monoclinic CrNb2S4Se2 (Pm) | r2SCAN+rVV10 | average partial charge on chromium by Bader partitioning 1.15 e | average partial charge on niobium by Bader partitioning 1.73 e | average partial charge on selenium by Bader partitioning -0.55 e | average partial charge on sulfur by Bader partitioning -0.88 e
orthorhombic IrRh2W (Amm2) | DFT (r2SCAN) | ε″ (interband, 0.5 eV) 61 | ε″ (interband, 0.75 eV) 46 | ε″ (interband, 1 eV) 35 | ε″ (interband, 1.25 eV) 32 | ε″ (interband, 1.5 eV) 34 | ε″ (interband, 2 eV) 42